Calculated properties

- CuAl (C2/m), Cl at a vacancy of Al near Al on Cu's site, replacing one 2a Cu atom, cell with β = 125°: r2SCAN relaxation volume in a 240-site supercell 17.1 Å3, d_min(defect–Al) 2.27 Å